Calculated properties

According to PET-MAD-S 1.6 (machine-learned potential), Sn replacing Nb (Sn<sub>Nb</sub>) in BIr<sub>6</sub>NbSc (space group F-43m) (1 in 4) has a substitution energy of 1.4 eV.

According to MS2, Bi substituting for Ge in Cd2SnGeO6 (space group R3) (1 in 4) (remark: doubtful: it includes the strain energy of another functional's geometry) has a substitution energy of 3.0 eV.

At the PET-OMat-S (machine-learned potential) level, Mn substituting for Ru in B2 AlRu (space group Pm-3m) (1 in 16) shows a substitution energy of 0.1 eV.

According to r2SCAN+rVV10, Ga replacing Si (Ga<sub>Si</sub>) in GeMg<sub>2</sub>N<sub>4</sub>Si (space group P2<sub>1</sub>) (1 in 4) (remark: doubtful: it includes the strain energy of another functional's geometry) has a substitution energy of 4.3 eV.